Simulation summary

Within GGA-PBEsol, Pb substituting for In (next to 2 As and 2 P) in In4PAs3 [Amm2] (25% Pb) is found to have an a-axis lattice constant of 4.336 Å, a b lattice parameter of 8.718 Å, a lattice parameter c of 12.31 Å, a mean distance between the dopant and its 4 nearest neighbours of 2.747 Å and an atomic volume change ΔΩ/Ω_0 of 5.683 %. Neutral Ga on the Se site in trigonal Ga₄S₃Se [P3m1] (-0.8% biaxial (0001) strain, 32-atom supercell, elemental reference states) was studied in GGA-PBE (remark: doubtful: it includes the strain energy of another functional's geometry), where its formation energy E_f equals 2.86 eV. Within BLYP, the (100) surface plane of monoclinic B₈CrMn [C2/m] (10.8 Å thick film) (remark: doubtful: it includes the strain energy of another functional's geometry) is found to have a surface energy of 2.98 J/m2. In the lab, N3Nb4 (I4/mmm) shows a = 4.386, c = 8.683 Å (γ). γ-N₃Nb₄ [I4/mmm] was studied in GGA-PBE, where its a-axis lattice constant equals 4.399 Å and its lattice parameter c equals 8.655 Å.